Simulation summary

| Compound | Case | Functional | Remark | Result |
|---|---|---|---|---|
| bare Ru(0001) | reaction [C2H3O2]* + Ru(tmm)(CO)3 → [C2H3O2]Ru(tmm)(CO)2* + CO (Ru(tmm)(CO)3 = tricarbonyl(trimethylenemethane)ruthenium) at a full inhibitor layer of acetic acid (bound by AcOH → C2H3O2* + ½ H2; 7.6 per nm²), less one molecule per cell,, 1.57 nm² cell, gas at 10 Pa | transition-state theory on optB88-vdW//r2SCAN+rVV10 | not checked against measurements; an unconfirmed saddle; with estimated vibrations | log10 of the rate constant of the reaction from the adsorbed state in s⁻¹ (250 °C) -9.0 |
| amorphous SiO2 with 4.1×10¹⁴ OH/cm² | reaction O-[C4H12NSi]* + HfCpCl3 → O-Hf(C5H5)Cl2* + [C4H12NSi]Cl (HfCpCl3 = trichloro(cyclopentadienyl)hafnium) at a full inhibitor layer of bis(dimethylamino)dimethylsilane (bound by SiMe2(NMe2)2 + H* → SiC4H12N* + C2H7N; 2.1 per nm²), less one molecule per cell,, at a gas pressure of 10 Pa, in a 1.45 nm² simulation cell | transition-state theory on rev-vdW-DF2//r2SCAN+rVV10 | not checked against measurements; one patch of a glass that a learned potential made; the reference layer relaxed to a lower form; the slab has a lower form; with estimated vibrations | log10 of the rate constant of the reaction from the adsorbed state in s⁻¹ (250 °C) -4.4 |
| (0001) face of beta-Si3N4 with a mixed termination of 6.0 Cl and 6.0 NH per square nanometre | reaction aniline → NHPh* + H* (by N-H scission, opening one of the surface's Si-N bonds), at a gas pressure of 10 Pa, in a 1.50 nm² simulation cell | transition-state theory on rev-vdW-DF2//r2SCAN+rVV10 | this method missed its lab check on sticking probabilities; a higher saddle may lie on the way; with estimated vibrations | log10 of the rate constant of the reaction from the adsorbed state in s⁻¹ (250 °C) -15.2 |
| bare W(110) | reaction [C5H4N]* + HfCp(NMe2)3 → NMe2* + [C5H4N]Hf(C5H5)(NMe2)2* (HfCp(NMe2)3 = (cyclopentadienyl)tris(dimethylamido)hafnium) at a full inhibitor layer of pyridine (bound by pyridine → C5H4N* + ½ H2; 4.7 per nm²), less one molecule per cell,, 1.48 nm² cell, gas at 10 Pa | transition-state theory on optB88-vdW//r2SCAN+rVV10 | not checked against measurements; a structure isn't fully relaxed; from a constrained structure, not a true saddle; with estimated vibrations | log10 of the rate constant of the reaction from the adsorbed state in s⁻¹ (250 °C) -22.0 |
| amorphous HfO2 with 6.7×10¹⁴ OH/cm² | reaction MoCl5 → MoCl4* + Cl* at a full inhibitor layer of butanethiol (bound by BuSH + OH* → C4H9S* + H2O; 3.3 per nm²), at a gas pressure of 10 Pa, in a 1.19 nm² simulation cell | transition-state theory on HSE06-D3(BJ)//r2SCAN+rVV10 | not checked against measurements; from a constrained structure, not a true saddle; one patch of a glass that a learned potential made; with estimated vibrations | log10 of the rate constant of the reaction from the adsorbed state in s⁻¹ (400 °C) 3.2 |
| Cu2O(100) slab with 5.6 bridge-bonded OH per nm² (native Cu oxide model) | reaction HfCl4 → HfCl3* + Cl* at a full inhibitor layer of acetylacetone (enol) (bound by Hacac + OH* → C5H7O2* + H2O; 2.8 per nm²), at a gas pressure of 10 Pa, in a 1.43 nm² simulation cell | transition-state theory on rev-vdW-DF2//r2SCAN+rVV10 | not checked against measurements; from a constrained structure, not a true saddle; the top may be a constrained point on the way into the layer; with estimated vibrations | log10 of the rate constant of the reaction from the adsorbed state in s⁻¹ (250 °C) 6.5 |
| amorphous Al2O3 with 7.2 OH per nm² | reaction Ru(tmm)(CO)3 → Ru(tmm)(CO)2* + CO (Ru(tmm)(CO)3 = tricarbonyl(trimethylenemethane)ruthenium) at a full inhibitor layer of acetylacetone (enol) (bound by Hacac + OH* → C5H7O2* + H2O; 3.6 per nm²), 1.11 nm² cell, gas at 10 Pa | transition-state theory on optB88-vdW//r2SCAN+rVV10 | not checked against measurements; a higher saddle may lie on the way; a surface atom is drawn up, over an unknown barrier; an unconfirmed saddle; one patch of a glass that a learned potential made; the slab has a lower form; with estimated vibrations | log10 of the rate constant of the reaction from the adsorbed state in s⁻¹ (250 °C) -11.1 |
| Mo(110) surface covered by half a monolayer of oxygen on triply coordinated sites in a (2×1) pattern | reaction H2 → H* + H* (with one H going to the surface's O), at a gas pressure of 10 Pa, in a 1.12 nm² simulation cell | transition-state theory on optB88-vdW//r2SCAN+rVV10 | r2SCAN+rVV10 missed its lab check on barriers; with estimated vibrations | log10 of the rate constant of the reaction from the adsorbed state in s⁻¹ (250 °C) 6.7 |
| bare TiN(100) | reaction [CH3S]* + MoCl5 → Cl* + [CH3S]MoCl4* at a full inhibitor layer of methanethiol (bound by MeSH → CH3S* + ½ H2; 6.2 per nm²), less one molecule per cell,, 1.78 nm² cell, gas at 10 Pa | transition-state theory on rev-vdW-DF2//r2SCAN+rVV10 | not checked against measurements; from a constrained structure, not a true saddle; its electronic state is in doubt; the adsorbed precursor is ionized, so this holds only at about one per cell; the top may be a constrained point on the way into the layer; with estimated vibrations | log10 of the rate constant of the reaction from the adsorbed state in s⁻¹ (400 °C) 10.1 |
| amorphous TiO2 with 4.1×10¹⁴ OH/cm² | reaction Ru(tmm)(CO)3 → Ru(tmm)(CO)2* + CO (Ru(tmm)(CO)3 = tricarbonyl(trimethylenemethane)ruthenium) at a full inhibitor layer of 3-hexyne (bound by hexyne + H* → C6H11*; 2.7 per nm²), less one molecule per cell,, at a gas pressure of 10 Pa, in a 1.46 nm² simulation cell | transition-state theory on ωB97M-V//r2SCAN+rVV10 | not checked against measurements; an unconfirmed saddle; one patch of a glass that a learned potential made; with estimated vibrations | log10 of the rate constant of the reaction from the adsorbed state in s⁻¹ (250 °C) -2.4 |
| bare Cu(111) | reaction HfCpCl3 → Hf(C5H5)Cl2* + Cl* (HfCpCl3 = trichloro(cyclopentadienyl)hafnium) at a full inhibitor layer of butanethiol (bound by BuSH → C4H9S* + ½ H2; 6.1 per nm²), 1.48 nm² cell, gas at 10 Pa | transition-state theory on rev-vdW-DF2//r2SCAN+rVV10 | not checked against measurements; a surface atom is drawn up, over an unknown barrier; from a constrained structure, not a true saddle; its electronic state is in doubt; with estimated vibrations | log10 of the rate constant of the reaction from the adsorbed state in s⁻¹ (250 °C) -22.9 |